the NbOI2 monolayer (NbOI2 structure type) (biaxial strain of +1%, optimized from a polar starting geometry) was studied in HSE06 on r2SCAN+rVV10 geometries (remark: not checked against measurements), where its in-plane 2D polarization equals 142 pC/m and its effective charge of a metal atom over its polar displacement equals 9.0 e.
an SnS-type monolayer of SnSiSe2 (Si and Se above, Sn and Se below) (relaxed from a polar start) was studied in HSE06 on r2SCAN+rVV10 geometries (remark: not checked against measurements; another form is lower than the polar one), where its in-plane 2D polarization equals 492 pC/m, its electrostatic potential step (vacuum above minus below) equals -0.906 V and its effective charge of a metal atom over its polar displacement equals 4.4 e.